1. cubic ordered Hf0.5Zr0.5Zn2 [F-43m], neutral Zr vacancy defect, 24 atoms/cell: r2SCAN average outward displacement of the defect's nearest neighbors -0.026 Å, maximum host-atom displacement 0.204 Å